crystalline Rh3Pb/HfO2 gate stack; r²SCAN (remark: a learned potential made the glass; this method failed its lab check); effective work function (EWF) 4.665 eV
Ag3Ru on amorphous Al2O3; r²SCAN (remark: a learned potential made the glass); Φm of the separated electrode 4.212 eV; unrelaxed W_sep 0.551 J/m^2
Mg2PN3 (100) [Cmc21]/PbSe (110) [Fm-3m] heterostructure; r2SCAN+rVV10 with HSE06 band edges; valence band offset ΔEv (positive if lower in the substrate) -0.88 eV
CuSbS2 (001) [Pnma] contacted by ScPd3 (100) [Pm-3m]; r2SCAN+rVV10 with HSE06 band edges (remark: this method failed a lab check: a barrier's change between two metals on one substrate); electron Schottky barrier 0.75 eV; hole Schottky barrier 0.89 eV